Calculated properties

When an H atom (neighbours In at 1.75 Å (which has 3 O); nearest O at 2.97 and 2.97 Å) at an O vacancy holding one H (charge 0; as H on metal; the missing O was bonded to 2 In and 2 Zn; nearest metals In at 2.1 Å, Zn at 2.4 Å, In at 2.4 Å, Zn at 2.6 Å and Ga at 4.1 Å) in amorphous InGaZnO4 of low density (5.24 g/cm³) is calculated with r²SCAN (remark: not checked against measurements; a learned potential made the glass; this form is never the stable one in HSE06), the isotropic ¹H hyperfine coupling is 18.7 MHz, the principal ¹H hyperfine value (smallest in size) is 12.9 MHz, the principal ¹H hyperfine value (middle in size) is 13.5 MHz and the principal ¹H hyperfine value (largest in size) is 29.7 MHz.

When NH2 adsorbed on bare wurtzite ZnO(10-10) (coverage 0.75 per nm², intact) is calculated with r2SCAN+rVV10 (remark: a self-trapped state could be lower; the gap nearly closes, so it's sensitive to the cell and method), the nonlocal dispersion term of the adsorption energy is -0.11 eV, the zero-point energy change on adsorption is 0.20 eV and the highest harmonic wavenumber of the adsorbate is 3566 cm-1.

When the etch step (*NH)(*O)2SiF + CH3F(g) → (*NH)(*O)SiF2 + *OCH3 (CH3F breaking the Si-O back bond; NH in place of one of the site's O neighbours) on α-cristobalite SiO2(101) with 4.9 single silanols per nm² (1.63 nm² cell) is calculated with transition-state theory on HSE06-D3(BJ)//r2SCAN+rVV10 with a CCSD(T) cluster correction (remark: r2SCAN+rVV10 missed its lab check on barriers), the log10 of the rate of crossing the barrier in s⁻¹ (from the gas at 1 Torr, per free site, 25 °C) is -53.1, the log10 of the rate of crossing the barrier in s⁻¹ (from the gas at 1 Torr, per free site, 250 °C) is -29.8, the log10 of the rate of crossing the barrier in s⁻¹ (from the gas at 1 Torr, per free site, 600 °C) is -17.1, the log10 of the rate constant of crossing the barrier in s⁻¹ (from the adsorbed state, 25 °C) is -49.2, the log10 of the rate constant of crossing the barrier in s⁻¹ (from the adsorbed state, 250 °C) is -23.4 and the log10 of the rate constant of crossing the barrier in s⁻¹ (from the adsorbed state, 600 °C) is -9.6.

We ran HSE06 on r2SCAN geometries on Sn on Si's site at the single Shockley stacking fault (4,2) on (0001) in SiC [P63mc] (6H polytype, Zhdanov numbers counted towards the Si face, charge 0) (remark: not checked against measurements) and found that its segregation energy (on the site nearest the fault plane, negative if bound) is 0.043 eV and its segregation energy (on the lowest site near the fault, negative if bound) is 0.000 eV.

We ran HSE06+rVV10 on r2SCAN+rVV10 geometries on one aluminum atom on free-standing graphene with a six-atom hole (one ring) whose 6 rim atoms each carry one hydrogen atom (remark: the same calculation in r2SCAN+rVV10 missed its lab check) and found that its binding energy (at its deepest site, against the free atom, positive if bound) is 1.30 eV, its energy relative to the free atom (at the transition state for passing through) is 0.33 eV, its energy relative to an adatom on the pristine sheet (at its deepest site) is -0.17 eV and its energy relative to an adatom on the pristine sheet (at the transition state for passing through) is 1.47 eV.

We ran r2SCAN+rVV10 on the reaction [C5H6O2]H* + MoO2Cl2 → [C5H6O2]MoOCl2(OH)* at a full inhibitor layer of acetylacetone (enol) (bound by Hacac → C5H7O2* + ½ H2; 2.5 per nm²) on bare (0001) face of ruthenium (cell footprint 1.57 nm²) and found that its reacting H-O distance at the transition state (shorter of two) is 1.02 Å, its reacting H-O distance at the transition state (longer of two) is 1.58 Å and its reacting Mo-O distance at the transition state is 3.24 Å.

When tetragonal Cu2As [P4/nmm] is calculated with PBEsol + Boltzmann transport (remark: the same calculation in r2SCAN missed its lab check), the phonon-limited resistivity at 673 K (along a) is 27.6 μΩ cm, the phonon-limited resistivity at 673 K (along c) is 35.8 μΩ cm and the phonon-limited resistivity at 673 K (averaged over directions) is 29.9 μΩ cm.

We ran LAK on r2SCAN geometries on a Zn atom (with a share of the trapped electrons; neighbours O at 1.94, 2.03 and 2.13 Å; nearest metal Zn at 2.40 Å; 3.83 Å from the defect) at an O vacancy holding one H (charge -1; as H on metal; the missing O was bonded to 2 In and 2 Zn; nearest metals Zn at 1.8 Å, In at 2.0 Å, In at 2.3 Å, Zn at 2.4 Å and Zn at 3.3 Å) in amorphous oxide of In and Zn in the atomic ratio 1:3 (remark: such values missed their lab check; a learned potential made the glass; it may ionize in a larger cell; metals trap two of the electrons, and in HSE06 such forms are almost never as stable as charge +1) and found that its quadrupole coupling C_Q of ⁶⁷Zn is 17.2 MHz and its field-gradient asymmetry η is 0.33.

We ran r2SCAN+rVV10//rev-vdW-DF2 on the reaction Al(dmap)Cl2* → AlCl2* + dmap* on Al-terminated θ-CuAl2(001) (dmap: 1-dimethylamino-2-propoxide) (remark: the same calculation in rev-vdW-DF2 missed its lab check) and found that its activation barrier from the adsorbed reactant is 1.89 eV and its energy of the transition state relative to the gas-phase reactant is -0.01 eV.

We ran GGA-PBEsol on zinc blende Ga0.75Sc0.25N doped with 8.33% In on the cation sites (relaxed lattice parameters and positions (zero stress), one Ga32Sc12In4N48 SQS, no configurational averaging) (remark: not checked against measurements) and found that its lattice constant a is 4.625 Å.

When bis(acetylacetonato)dicarbonylruthenium adsorbed on amorphous Ta2O5 with 4.7 OH per nm² (1.27 nm² cell) is calculated with ωB97M-V//r2SCAN+rVV10 (remark: not checked against measurements; crowded by its periodic images; one patch of a glass that a learned potential made; the slab has a lower form), the molecular adsorption energy (negative if bound) is -1.80 eV.

We ran ωB97M-V//ωB97X-D3(BJ) on the removal of CO from gaseous RuH2(CO)2 to leave RuH2(CO) (remark: not checked against measurements) and found that its bond dissociation energy at 0 K is 1.59 eV.